DFT results

Task: estimate the HSE06 ΔSCF on r²SCAN+rVV10 geometries result for an N atom (in C2H6N; bonded to 2 C, and to Si of the surface) of the adsorbed product of the step SiMe3(NMe2) → SiMe3* + NMe2* on clean Si(100)-p(2×2) with buckled dimers (coverage 0.85 per nm²) (remark: not checked against measurements; the product may have lower forms).
Answer: shift in nitrogen 1s binding energy from its value for N bonded to 2 C and one Si in N,N-dimethyltrimethylsilylamine vapour -0.70 eV

Q: What does r²SCAN ΔSCF on r²SCAN+rVV10 geometries give for an N atom (in AlClH2N; bonded to 2 H and Al; accepting an H bond from O) of the adsorbed product of the step O-AlCl2* + NH3 → O-AlCl(NH2)* + HCl (earlier: AlCl3 monomer binds at O-H and loses Cl as HCl) on OH-terminated α-cristobalite SiO2(101) bearing 4.9 single Si–OH groups per square nanometer (coverage 0.61 per nm²) (remark: not checked against measurements; the product may have lower forms)?
A: The ΔBE(N 1s) vs. gas-phase NH3 (reference N bonded to 3 H) is -1.27 eV, the initial-state component of the N 1s binding energy shift with respect to N coordinated by 3 H atoms in gaseous NH3 is 0.41 eV and the N 1s core-level shift minus its initial-state part, relative to N bonded to 3 H in gas-phase NH3 is -1.68 eV.

Q: What does HSE06 ΔSCF on r²SCAN+rVV10 geometries give for an N atom (bonded to H, C and N; donating an H bond to O) of intact adsorbed 1,2,4-triazole on hydroxylated monoclinic HfO2(-111), with 2.3 terminal OH and 2.3 bridging OH per nm² (coverage 0.76 per nm²) (remark: not checked against measurements)?
A: The core-level N 1s binding-energy shift (relative to N bonded to H, C and N in gaseous triazole) is -1.08 eV.

Q: What does r²SCAN ΔSCF on HSE06 geometries give for an N atom (bonded to 2 Si at 1.65 to 1.67 Å with an angle of 120°; 0.0 Å from the defect's centre; 0.8 Å into the amorphous Si3N4 from the interface) at an N dangling bond (backed by two Si) (charge -1; 0.8 Å into the amorphous Si3N4 from the interface) in a stack of Si3N4 on Si(111) (remark: atoms' shifts narrowly missed their lab check; one small model of the interface)?
A: The N 1s core-level shift with respect to the mean binding energy in the interior of a-Si3N4 without the defect is -2.85 eV.

Q: What does HSE06 ΔSCF on r²SCAN geometries give for H_i in beta-trisilicon tetranitride (charge +1, atom: N with 1 H at 1.08 Å and 3 Si at 1.83 Å, 1.1 Å from the defect) (remark: such values missed their lab check)?
A: The N 1s core-level shift relative to the same site in the perfect crystal is 2.27 eV and the N 1s XPS chemical shift vs. the mean of all nitrogen sites in the defect-free crystal is 1.97 eV.

Task: estimate the RPBE ΔSCF on r²SCAN+rVV10 geometries result for an N atom (in C6H18N3Sn; bonded to 2 C and Sn, and to Ir of the surface; one of 2 alike) of reacted Sn(NMe2)4 (split into C6H18N3Sn (on Ir) and C2H6N (on Ir)) on clean Ir(111) (coverage 0.98 per nm²) (remark: not checked against measurements; other products may be lower).
Answer: N 1s core-electron binding energy shift (ΔCEBE) relative to N attached to 2 C and one Sn in gaseous TDMASn, corrected by adding the work function of the surface without adsorbates 0.60 eV

Task: estimate the r²SCAN ΔSCF on r²SCAN+rVV10 geometries result for an N atom (bonded to H and 2 Si) of intact adsorbed SiMe3(NHSiMe3) on clean Ru(0001) (coverage 0.99 per nm²) (remark: not checked against measurements; at best metastable, as a reacted form is lower).
Answer: core-level N 1s binding-energy shift (relative to N bonded to H and 2 Si in gaseous SiMe3(NHSiMe3), after adding the adsorbate-free surface's work function) -0.63 eV, initial-state part of the N 1s shift (relative to N bonded to H and 2 Si in gaseous SiMe3(NHSiMe3), after adding the adsorbate-free surface's work function) 1.33 eV and final-state (screening) part of the N 1s shift (relative to N bonded to H and 2 Si in gaseous SiMe3(NHSiMe3), after adding the adsorbate-free surface's work function) -1.96 eV

Task: estimate the r²SCAN ΔSCF result for V_Ga in GaN (gallium mononitride) (charge -3, atom: N with 3 Ga at 1.84 to 1.85 Å, 2.1 Å from the defect) (remark: such values missed their lab check).
Answer: binding-energy shift of the N 1s photoemission peak from its position in the defect-free material -2.54 eV, initial-state component of the nitrogen 1s XPS chemical shift, referenced to the defect-free host -2.60 eV and final-state term of the N 1s CLS (referenced to the defect-free bulk) 0.06 eV

Task: estimate the r²SCAN ΔSCF on r²SCAN+rVV10 geometries result for an N atom (bonded to H and 2 C, and to Si of the surface) of intact adsorbed HNMe2 on pristine (010) facet of Pnma NiSi (smallest lattice constant b) (coverage 0.89 per nm²) (remark: not checked against measurements; the thin slab distorts; the surface is metastable, as it has a lower form).
Answer: core-level N 1s binding-energy shift (relative to N bonded to H and 2 C in gaseous HNMe2, after adding the adsorbate-free surface's work function) 0.90 eV, initial-state part of the N 1s shift (relative to N bonded to H and 2 C in gaseous HNMe2, after adding the adsorbate-free surface's work function) 3.88 eV and final-state (screening) part of the N 1s shift (relative to N bonded to H and 2 C in gaseous HNMe2, after adding the adsorbate-free surface's work function) -2.98 eV

Task: estimate the r²SCAN ΔSCF result for P_Al in AlN (aluminium nitride) (charge 0, atom: N with 1 P at 1.78 Å and 3 Al at 1.91 to 1.97 Å, 1.8 Å from the defect) (remark: such values missed their lab check).
Answer: binding-energy shift of the N 1s photoemission peak from its position in the defect-free material 0.92 eV, initial-state component of the nitrogen 1s XPS chemical shift, referenced to the defect-free host 1.20 eV and final-state term of the N 1s CLS (referenced to the defect-free bulk) -0.28 eV

Task: estimate the HSE06 ΔSCF on r²SCAN geometries result for W_Hf-N_O in monoclinic HfZrO4 (hafnium zirconate) (space group Pc, #7) (polar orthorhombic phase, Hf and Zr in alternate (001) planes, charge +1, on the O site with 2 Hf at 2.04 to 2.13 Å and 1 Zr at 2.17 Å, atom: N with 1 W at 1.76 Å, 1 Hf at 2.30 Å and 1 Zr at 2.34 Å, part of the defect) (remark: such values missed their lab check).
Answer: N 1s core-level shift with respect to N_O in the -1 charge state 1.79 eV

Q: What does r²SCAN ΔSCF on HSE06 geometries give for an N atom (bonded to 4 Si at 1.82 to 1.89 Å; 4.4 Å from the defect's centre; 1.7 Å into the amorphous Si3N4 from the interface) at an O vacancy (charge +2; 1.4 Å into the amorphous SiO2 from the interface) in a stack of SiO2/Si3N4 stack (remark: atoms' shifts narrowly missed their lab check; one small model of the interface)?
A: The N 1s core-level shift relative to the same atom in the defect-free structure is 2.39 eV.

Q: What does PBEsol ΔSCF on r²SCAN+rVV10 geometries give for an N atom (bonded to N and C, and to Al of the surface) of intact adsorbed benzotriazole on amorphous Al2O3 surface at a coverage of 7.2 OH per nm² (coverage 0.90 per nm²) (remark: not checked against measurements; one small patch, and a learned potential made the glass; the surface is metastable, as it has a lower form)?
A: The core-level N 1s binding-energy shift (relative to N bonded to N and C in gaseous benzotriazole) is 0.23 eV.

Q: What does r²SCAN ΔSCF on r²SCAN+rVV10 geometries give for an N atom (in C2H6N; bonded to 2 C, and to Ti of the surface) of the adsorbed product of the step SiMe3(NMe2) → SiMe3* + NMe2* on clean TiN(100) (coverage 0.86 per nm²) (remark: not checked against measurements; the product may have lower forms; the hole is probably overscreened in this small cell)?
A: The N 1s core-level shift vs. N bound to 2 C and Si in gas-phase DMATMS after adding the work function of the adsorbate-free surface is -3.04 eV and the N 1s final-state shift relative to N bonded to 2 C and Si in gas-phase DMATMS (vacuum-referenced by adding the adsorbate-free surface's work function) is -2.63 eV.

Q: What does PBEsol ΔSCF on r²SCAN geometries give for H_i-H_i in h-boron nitride (at the measured lattice, charge 0, atom: N with 3 B at 1.45 Å, 2.4 Å from the defect) (remark: such values missed their lab check)?
A: The binding-energy shift of the N 1s photoemission peak from its position in the defect-free material is -0.04 eV.

Task: estimate the RPBE ΔSCF on r²SCAN+rVV10 geometries result for an N atom (bonded to 2 C and Sn, and to Si of the surface; N-C 1.48 to 1.49 Å, N-Sn 2.33 Å, N-surface Si 1.94 Å) of intact adsorbed Sn(NMe2)4 on (111)-oriented CoSi2 with a bare surface ending in the atomic planes Si, Co, Si (coverage 0.91 per nm²) (remark: not checked against measurements; partly dissociated, with a bond stretched by over 18%; at best metastable, as a reacted form is lower).
Answer: N 1s core-electron binding energy shift (ΔCEBE) relative to N attached to 2 C and one Sn in gaseous TDMASn, corrected by adding the work function of the surface without adsorbates 0.92 eV

Q: What does r²SCAN ΔSCF on r²SCAN+rVV10 geometries give for an N atom (in N2; bonded to N) of reacted N2O (split into N2 (on Mo) and O (on Mo)) on O-covered Mo(110) (0.50 ML, threefold sites, 2×1) (coverage 0.89 per nm²) (remark: not checked against measurements; other products may be lower)?
A: The core-level N 1s binding-energy shift (relative to N bonded to N and O in gaseous N2O, after adding the adsorbate-free surface's work function) is -8.51 eV, the initial-state part of the N 1s shift (relative to N bonded to N and O in gaseous N2O, after adding the adsorbate-free surface's work function) is -2.87 eV and the final-state (screening) part of the N 1s shift (relative to N bonded to N and O in gaseous N2O, after adding the adsorbate-free surface's work function) is -5.64 eV.

Q: What does HSE06 ΔSCF give for an N atom (bonded to 3 Si at 1.73 to 1.88 Å; 1.9 Å from the defect's centre; 0.9 Å into the 4H-SiC from the interface) at a Si dangling bond (backed by two C and one N) (charge -1; 0.4 Å into the 4H-SiC from the interface) in a stack of 4H-SiC(11-20) surface covered with nitrided SiO2 (remark: atoms' shifts narrowly missed their lab check; one small model of the interface)?
A: The N 1s core-level shift relative to the same atom in the defect-free structure is -1.24 eV.